DFT results

substitutional N on an O site near the amorphous Al2O3/amorphous InGaZn4O7 interface, site with 1 Al, 1 Ga and 2 Zn neighbors in amorphous Al2O3, 0.3 Å away from interface 1
functional: HISS
remark: one site in one model; includes a wider rearrangement of the stack; not converged with the cell's size; an unsure charge correction; the same calculation in HSE06 missed its lab check
+5/+4 CTL referenced to the VBM of amorphous InGaZn4O7: 1.17 eV

near-interfacial V_O defect with one N atom added, a-HfO2 on a-InGaZn4O7, at a depth of 0.9 Å in amorphous InGaZn4O7 from interface 2
functional: r²SCAN
remark: one site in one model; one charge is only metastable; the glass itself may hold the carrier; the defect moves or rebonds away from this site; includes a wider rearrangement of the stack; the same calculation in HSE06 missed its lab check
+4/+3 CTL referenced to the VBM of amorphous InGaZn4O7: 1.37 eV